1. Li5Tl2 in R-3m, No. 166: r²SCAN formation energy -0.27 eV per atom